First-principles data

## Mn15Ge5C4 (space group P4/m, no. 83)
r2SCAN results
atomic volume: 13 Å³ per atom

## HgCrO4 (space group Pnma)
r2SCAN results
atomic volume: 15 Å³ per atom

## MgTi4C3N2 (space group R-3m, no. 166)
PBEsol results
atomic volume: 10 Å³ per atom

## Ru8PdPt (space group R3m, no. 160)
r2SCAN results
atomic volume: 14 Å³ per atom

## K2BaO2 (space group P-3m1)
r²SCAN+rVV10 results
atomic volume: 21 Å³ per atom

## Sc6Al4N3 (space group Cmcm, no. 63)
r2SCAN results
atomic volume: 16 Å³ per atom

## BeSiB2As4 (space group I-4)
r²SCAN+rVV10 results
atomic volume: 16 Å³ per atom

## Cs3K3Mg5F16 (space group I4mm, no. 107)
r²SCAN+rVV10 results
atomic volume: 14 Å³ per atom